Simulation summary

At the DFT (r2SCAN) level, a (0001) slab of Mo2 Nb2 W3 (No. 166) (outermost layer W, subsurface W) shows a work function Φ of 4.14 eV.
According to DFT (r2SCAN), a (001) slab of Ni4 Sc1 Si4 Zr2 (No. 71) (outermost layer ScSi2, subsurface Zr) has a work function Φ of 4.25 eV.
At the DFT (r2SCAN) level, a (331) slab of pyrochlore Nd2Pt2O7 (outermost layer O, subsurface O and Nd3PtO4) shows a work function Φ of 5.01 eV.
At the DFT (r2SCAN) level, a (110) slab of Ho2 In1 Pd2 (No. 127) (outermost layer a half layer of In, subsurface Ho) shows a work function Φ of 3.88 eV.
According to DFT (r2SCAN), the (011) surface of La3NiSi3 (Imm2) (ending in La over Si and Ni) has a work function Φ of 2.81 eV.
At the DFT (r2SCAN) level, a (100) slab of B2 Fe1 Mn1 (No. 11) (outermost layer MnB, subsurface FeB) shows a work function Φ of 4.52 eV.
At the r2SCAN+rVV10 level, the (101) surface of Ba4AuGa (P4/mmm) (ending in 2 Ba over AuGa) shows a work function Φ of 2.47 eV.
At the DFT (r2SCAN) level, a (10-17) slab of Al4 C6 Hf3 (No. 166) (outermost layer Al, subsurface C and C) shows a work function Φ of 4.04 eV.